First-principles data

rev-vdW-DF2 predicts that an adlayer of C2H4 on Rh(211) (1.07 nm² cell) (remark: a forced packing, past saturation) has a work function (7.5 per nm²) of 4.21 eV and a mean Bader charge per adsorbate (7.5 per nm²) of -0.18 e. r2SCAN+rVV10 predicts that an inhibitor layer of pyridine (bound by pyridine → pyridine*) on bare Ru(0001) (1.57 nm² cell, 0.6 molecules per nm²) has a work function of 4.57 eV. rev-vdW-DF2 gives an adlayer of C6H6 on Si-terminated tetragonal WSi2(112) (1.66 nm² cell) (remark: at best metastable in rev-vdW-DF2; a forced packing, past saturation) a work function (4.8 per nm²) of 3.79 eV and a mean Bader charge per adsorbate (4.8 per nm²) of -1.22 e. rev-vdW-DF2 predicts that one In atom on suspended single-layer 1H-TaS2 containing one Ta vacancy (adsorbed state, 47-atom supercell of the sheet) has a work function (on the atom's side) of 5.36 eV. rev-vdW-DF2 gives the N* adlayer on NiSi(010) (Ni/Si termination, b < a < c) (1.16 nm² surface supercell) (remark: the surface itself rearranges; the program warned about an electronic state) a work function (15.6 per nm²) of 5.74 eV and a mean Bader charge per adsorbate (15.6 per nm²) of -1.82 e. RPBE on rescaled r2SCAN geometries predicts that a free-standing 0.85 nm diameter [100] nanowire of CoSi2 (space group Fm-3m) (24 atoms per repeat, as Co8Si16) (remark: this method missed its lab check on elements' work functions) has a work function of 4.55 eV. rev-vdW-DF2 predicts that an adlayer of AlF on Al-terminated Al3Ta(110) (1.4 nm² cell) (remark: at best metastable in rev-vdW-DF2) has a work function (8.6 per nm²) of 4.42 eV, a mean Bader charge per adsorbate (8.6 per nm²) of -0.11 e and a work function (12.9 per nm²) of 5.32 eV. rev-vdW-DF2 gives an adlayer of atomic N on Si-terminated Mo5Si3(110) (1.01 nm² cell) (remark: lies above a mixture of thinner and denser layers in rev-vdW-DF2) a work function (4.0 per nm²) of 5.25 eV, a mean Bader charge per adsorbate (4.0 per nm²) of -1.63 e, a work function (6.0 per nm²) of 5.83 eV, a mean Bader charge per adsorbate (6.0 per nm²) of -1.81 e, a work function (8.0 per nm²) of 6.17 eV and a mean Bader charge per adsorbate (8.0 per nm²) of -1.94 e. rev-vdW-DF2//r2SCAN+rVV10 gives copper (111) surface, bare before adsorption, with 18.2 × 10¹⁴ H atoms/cm² adsorbed (surface unit cell of 0.66 nm²) (remark: r2SCAN+rVV10 missed its lab check on level shifts) a work function of 4.97 eV and a change in work function from the unmodified surface of -0.09 eV. r2SCAN+rVV10 gives epitaxial Hf strained to the in-plane lattice of Ti(0001) (coverage of 1 monolayer) (remark: the slab's magnetism may be an artefact) a work function of 4.85 eV, a shortest distance from the first layer to substrate Ti of 2.90 Å, a magnitude of the top layer's Hirshfeld spin moment per atom of 0.05 μB and a top layer's d-band centre relative to the Fermi level of 1.61 eV. rev-vdW-DF2 gives an atomic Br adlayer on N-terminated ε-TaN(10-11) (1.12 nm² surface supercell) a work function (0.9 per nm²) of 4.42 eV, a mean Bader charge per adsorbate (0.9 per nm²) of -0.57 e, a work function (1.8 per nm²) of 4.49 eV, a mean Bader charge per adsorbate (1.8 per nm²) of -0.56 e, a work function (3.6 per nm²) of 4.62 eV and a mean Bader charge per adsorbate (3.6 per nm²) of -0.56 e. RPBE on rescaled r2SCAN geometries predicts that a freestanding 0.61-nm-thick (110)-oriented thin film of AlNi (space group Pm-3m) (3 atomic planes, ordered array of 8.6 N adatoms per nm² on the upper surface) (remark: this method missed its lab check on elements' work functions) has a work function (mean of the top and bottom faces) of 5.12 eV. r2SCAN+rVV10 predicts that an isolated Y adatom on free-standing graphene containing a Stone-Wales defect (adsorbed state, 72-atom supercell of the sheet) (remark: the atom heals the defect) has a work function (on the atom's side) of 3.20 eV. rev-vdW-DF2 gives a layer of adsorbed Zr atoms on Si-terminated ZrSi2(021) (c < a < b setting) (0.92 nm² surface supercell) (remark: the surface itself rearranges; at best metastable in rev-vdW-DF2; may be far too high, as forms that rebuild the surface were set aside) a work function (13.1 per nm²) of 3.67 eV and a mean Bader charge per adsorbate (13.1 per nm²) of 0.41 e. rev-vdW-DF2 predicts that an adlayer of SiH on Si-terminated PtSi(011) (axes b < a < c) (1.58 nm² cell) has a work function (0.6 per nm²) of 4.95 eV, a mean Bader charge per adsorbate (0.6 per nm²) of 0.57 e, a work function (2.5 per nm²) of 4.81 eV, a mean Bader charge per adsorbate (2.5 per nm²) of 0.28 e, a work function (5.1 per nm²) of 4.51 eV and a mean Bader charge per adsorbate (5.1 per nm²) of 0.23 e. rev-vdW-DF2 predicts that Co/Si-terminated CoSi(100) with an adlayer of Si atoms (1.17 nm² surface supercell) has a work function (13.7 per nm²) of 4.54 eV, a mean Bader charge per adsorbate (13.7 per nm²) of 0.10 e, a work function (15.4 per nm²) of 4.58 eV and a mean Bader charge per adsorbate (15.4 per nm²) of 0.07 e. rev-vdW-DF2 predicts that a layer of CHC adsorbed on the scandium/silicon-terminated (010) facet of ScSi (indexed with c < a < b) (1.16 nm² surface supercell) has a work function (0.9 per nm²) of 3.23 eV, a mean Bader charge per adsorbate (0.9 per nm²) of -1.96 e, a work function (1.7 per nm²) of 3.47 eV, a mean Bader charge per adsorbate (1.7 per nm²) of -2.00 e, a work function (2.6 per nm²) of 3.68 eV and a mean Bader charge per adsorbate (2.6 per nm²) of -1.53 e. r2SCAN meta-GGA predicts that a freestanding 1.69-nm-thick (111)-oriented thin film of AlPt (space group P213) (asymmetric slab of 24 atomic layers, Pt-terminated top surface cut 0.87 Å above the next Al layer) (remark: this method missed its lab check on elements' work functions) has a work function (mean of the top and bottom faces) of 4.73 eV. r2SCAN+rVV10 gives epitaxial Pd strained to the in-plane lattice of Al(111) (coverage of 1 monolayer) a work function of 4.56 eV, a shortest distance from the first layer to substrate Al of 2.50 Å, a magnitude of the top layer's Hirshfeld spin moment per atom of 0.00 μB and a top layer's d-band centre relative to the Fermi level of -2.75 eV. r2SCAN+rVV10 predicts that epitaxial Ti strained to the in-plane lattice of Mo(100) (coverage of 1 monolayer) (remark: the slab's magnetism may be an artefact) has a work function of 3.53 eV, a shortest distance from the first layer to substrate Mo of 2.67 Å, a Bader charge per atom of the first layer of 0.86 e, a magnitude of the top layer's Hirshfeld spin moment per atom of 0.21 μB and a top layer's d-band centre relative to the Fermi level of 0.88 eV. rev-vdW-DF2 gives a layer of adsorbed CH3 on Si-terminated TiSi(210) (lattice parameters b < c < a) (0.97 nm² surface supercell) (remark: a forced packing, past saturation) a work function (13.3 per nm²) of 3.80 eV and a mean Bader charge per adsorbate (13.3 per nm²) of -0.58 e. RPBE//r2SCAN+rVV10 predicts that TiN(100), initially unterminated, after 11.2 N/nm² were exchanged for 2 O each (surface unit cell of 0.71 nm²) (remark: a rebuilt layer, which a real surface needn't reach) has a work function of 3.54 eV and a change in work function from the unmodified surface of 0.91 eV. rev-vdW-DF2 predicts that an adlayer of atomic H on Mo(110) (1.12 nm² cell) (remark: at best metastable in rev-vdW-DF2) has a work function (22.3 per nm²) of 5.01 eV, a mean Bader charge per adsorbate (22.3 per nm²) of -0.33 e, a work function (23.2 per nm²) of 5.07 eV and a mean Bader charge per adsorbate (23.2 per nm²) of -0.35 e. r2SCAN+rVV10 gives aluminum (111) surface, bare before adsorption, with 14.5 × 10¹⁴ S atoms/cm² adsorbed (surface unit cell of 0.83 nm²) (remark: a rebuilt layer, which a real surface needn't reach; this method missed its lab check on level shifts) a work function of 4.06 eV and a change in work function from the unmodified surface of -0.13 eV.